| Formula | Space group | Case | Method | Remark | Result | experimental value |
|---|---|---|---|---|---|---|
| Al2LiS3I | No. 8 | - | HSE06 hybrid DFT | - | theoretical VBM–CBM gap 3.2 eV | - |
| In4Sc3Si2 | No. 189 | - | HSE06 hybrid DFT | - | density of states within about 0.2 eV of the Fermi energy 0.418 states/eV per atom | - |
| NbMoN | P4/nmm | -1% biaxial strain in the (001) plane | r2SCAN meta-GGA | - | length of lattice vector a 3.060 Å; c 7.848 Å; calculated density 9.168 g/cm³; average distance from each atom to its closest neighbor 2.169 Å; distance from nitrogen to the closest atom in its first coordination shell 2.162 Å; maximum first-shell N–neighbour separation r_max 2.290 Å | unstrained NbMoN (P4/nmm): a = 3.095, c = 7.799 Å |
| VCdAg2Te4 | No. 121 | uniaxial [001] strain of -1.5%, laterally clamped | r2SCAN meta-GGA | - | lowest Γ-point phonon frequency excluding acoustic modes (imaginary reported as negative) 30.51 cm^-1 | - |
| ε-Ti2N | - | uniaxially strained by -1.5% along [110] | GFN1-xTB (tight binding) | without LO-TO splitting | highest-frequency Γ mode without LO–TO splitting 386 cm^-1 | - |
| Al3GaAs2Sb2 | No. 156 | shear strain of +1.12% between the [0001] and [11-20] directions | DFT (PBEsol) | - | lowest Γ-point phonon frequency excluding acoustic modes (imaginary reported as negative) 40.82 cm^-1 | - |
| CuHg2AlTe4 | I-4 | - | B1WC | - | theoretical VBM–CBM gap 0.9 eV | - |
| Ag2AuPt | No. 187 | - | SevenNet-0 (machine-learned potential) | - | bulk elastic modulus 133 GPa | - |
| InLuYF7 | No. 38 | - | SevenNet-0 (machine-learned potential) | - | heat of formation -3.6 eV/atom | - |
| PtCuPd4Fe2 | No. 65 | - | HSE06 hybrid DFT | - | density of states within about 0.2 eV of the Fermi energy 0.309 states/eV per atom; degree of spin polarisation around E_F -17.67 %; maximum local spin moment 3.811 Bohr magnetons | - |
| Al2BP2As | No. 156 | (0001) plane strained biaxially by +1% | r2SCAN meta-GGA | - | volume per atom 19 A^3/atom | - |
| Sn2Ni2BaO7 | No. 139 | - | HSE06 hybrid DFT | not the ground state | volume per atom 12 A^3/atom | - |
| Al3NPAs | No. 44 | uniaxially strained by -1% along [010] | HSE06 hybrid DFT | - | theoretical VBM–CBM gap 1.1 eV | - |
| Hf2Ti2CN3 | Pmm2 | - | WC | - | density of states within about 0.2 eV of the Fermi energy 0.359 states/eV per atom | - |
| TiGeO4 | No. 119 | (001) plane strained biaxially by -3% | DFT-LDA | - | theoretical direct gap E_g,dir 2.716 eV | - |
| GeSi2 | P-3m1 | +3% biaxial strain in the (0001) plane | HSE06 hybrid DFT | - | theoretical direct gap E_g,dir 1.189 eV | - |
| RbCsMgBr3Cl | Imm2 | - | vdW-DF2 | - | heat of formation -2.2 eV/atom | - |
| MgPbGeO4 | Pmc21 | - | DFT (PBEsol) | - | lowest Γ-point phonon frequency excluding acoustic modes (imaginary reported as negative) 60.52 cm^-1 | - |
| SnCuZr | No. 186 | - | DFT (PBEsol) | - | density of states within about 0.2 eV of the Fermi energy 0.384 states/eV per atom; polycrystalline shear modulus in the Voigt-Reuss-Hill approximation 69.13 GPa; VRH-averaged elastic modulus E 173.7 GPa; stiffness matrix element C11 219.8 GPa; stiffness matrix element C12 86.57 GPa; stiffness matrix element C13 76.07 GPa | - |
| SrPtZn | P-6m2 | - | mBEEF | - | theoretical VBM–CBM gap 0.0 eV | - |
| Pd2Si | No. 71 | - | HSE06 hybrid DFT | - | heat of formation -0.7 eV/atom | Pd2Si (P-62m): formation enthalpy -240 kJ/mol, or -0.828 eV/atom (298 K) |
| V2O | P-3m1 | - | DFT-LDA | - | density of states within about 0.2 eV of the Fermi energy 0.662 states/eV per atom; ⟨v_F⟩ 2.568 10⁵ m/s | - |
| Y4S2TeSeH4 | No. 12 | - | DFT (PBEsol) | - | S-wave velocity of the polycrystalline material 3.556 km s⁻¹; Debye temperature Θ_D from the average sound velocity 463.6 K | - |
| Ti2S | No. 194 | - | HSE12 | without LO-TO splitting | highest-frequency Γ mode without LO–TO splitting 378 cm^-1 | - |